First-principles data

Crystal & Space group & System & Theory & Remark & Result \\
\hline
cubic boron monoarsenide & F-43m & - & a calculation of effective masses (r²SCAN on HSE06's structure, without spin-orbit coupling) & - & energy separation between the highest and second-highest valence bands at the VBM k-point 0.00 eV \\
hexagonal Nd3N2Cl & P63/mmc & - & vdW-DF3-opt2 & - & D_calc 7.17 g/cm³; E_hull (compound itself excluded from the hull) -8 meV per atom; total DOS at the Fermi energy 0.27 per eV per atom \\
monoclinic cesium copper selenide CsCuSe2 & P21/c & - & r2SCAN & - & E_f -0.67 eV/atom \\
hexagonal molybdenum(IV) telluride & - & gap: HSE06, wavelength: 589, thickness: 500 & r²SCAN with spin-orbit coupling, by independent particles and with the shift to HSE06's gap, at long wavelengths & - & independent-particle refractive index with SOC in the long-wavelength limit 3.94; zero-frequency IPA birefringence including spin–orbit interaction 0.726 \\
orthorhombic nitrosyl fluoride & P212121 & - & HSE06 & - & theoretical Eg 4.89 eV \\
orthorhombic silver zinc gallium sulfide AgZn3GaS5 & C2221 & - & HSE06 & - & theoretical min. direct gap 2.66 eV; D_calc 4.30 g/cm³; E_hull (compound itself excluded from the hull) 13 meV per atom \\
low-temperature La2WO6 & - & - & r2SCAN & - & shear modulus G 47 GPa; Young's modulus 126 GPa \\
orthorhombic Y2Pd3Sn5 intermetallic & Cmc21 & - & r2SCAN & - & D_calc 8.25 g/cm³; E_hull (compound itself excluded from the hull) 10 meV per atom; cohesive energy per atom 4.38 eV/atom; total DOS at the Fermi energy 0.42 per eV per atom \\
monoclinic magnesium zinc selenide MgZn2Se3 & Cc & - & AMSET (on r²SCAN's bands) & - & electron mobility (μe) in the PD 295.1 cm²/Vs; hole mobility in the photodiode 24.5 cm²/Vs \\
Bi4In2S9 & P-3c1 & temperature: 300, mass of: S, mass: 79.0 & Boltzmann equation in r²SCAN+rVV10, with S's mass set to 79 & - & average lattice thermal conductivity at 300 K (BTE, r2SCAN) with the atomic mass of one element changed 1.02 W/(m K); largest eigenvalue of κ_lat (r2SCAN, phonon BTE, T = 300 K, one element's mass altered) 1.09 W/(m K); κ_lat along the lowest-conductivity axis (T = 300 K, BTE, r²SCAN, mass of one atomic species changed) 0.98 W/(m K); κL,max/κL,min at 300 K (r²SCAN, BTE, mass of one element modified) 1.11; mean phonon thermal conductivity of the isotopically pure crystal at 300 K from the Boltzmann transport equation in r2SCAN, with the mass of one element altered 1.02 W/(m K); average frequency-normalised phonon broadening at 300 K from Boltzmann transport in r2SCAN with a modified mass for one element 5.47 % \\
half-Heusler TiFeSb & - & - & vdW-DF-cx & - & E_f -0.38 eV/atom \\
NbMn2 & P63/mmc & (11-20) surface & r2SCAN & - & surface formation energy 2.22 J m-2 \\
Sr2MnHfO6 & I4/m & - & r²SCAN+U & - & MFP above which phonons contribute half of κL at 300 K from the Boltzmann transport equation with r²SCAN+U 3.0 nm; four-phonon scattering fraction for heat-carrying modes at 300 K from the Boltzmann transport equation with r2SCAN+U 15.1 % \\
trigonal calcium ytterbium oxide Ca2YbO3 & P-3m1 & temperature: 300, mass of: Yb, mass: 40.1 & Boltzmann equation in the hybrid HSE06, with Yb's mass set to 40.1 & - & proportion of lattice thermal conductivity due to interband phonon tunnelling at 300 K (Boltzmann transport, HSE06, modified mass for one element) 2.68 %; relative contribution of four-phonon processes to the scattering of heat-carrying modes at 300 K, from the HSE06 Boltzmann transport equation with the atomic mass of one element modified 10.5 %; MFP above which phonons carry half of the heat at 300 K (HSE06 Boltzmann transport, mass of one element altered) 24.8 nm; a-axis lattice thermal conductivity at 300 K (BTE, HSE06, atomic mass of one element modified) 18.19 W/(m K); lattice thermal conductivity along the b axis at 300 K from the Boltzmann transport equation in HSE06 with the atomic mass of one element changed 18.19 W/(m K); c-axis κL at 300 K (HSE06, phonon BTE, one element's mass modified) 18.39 W/(m K) \\
orthorhombic lead holmium telluride PbHo3Te2 & Immm & - & r²SCAN+rVV10 & 4f moments left out & net spin moment 0.00 μB per atom \\
rhombohedral magnesium indium selenide Mg3In2Se6 & R-3m & temperature: 600, bands: hse06, carriers: electrons, doping: 19 & perturbation theory (r²SCAN) & - & clamped-ion permittivity ε∞ used for AMSET transport calculations 6.2 \\